First-principles data

compound	case	method	remark	quadrupole coupling constant e²qQ/h of ⁷⁵As [MHz]	EFG asymmetry parameter η
zincblende gallium arsenide	O-for-As substitution paired with an interstitial H atom, charge +1, spin 1/2, about Cs symmetry, nucleus: As with 4 Ga at 2.45 Å, 6.09 Å from the atom with the most spin, mean of 2 alike	HSE06	this charge is never the stable one; the sign means little, as η is near 1	-3.56	0.94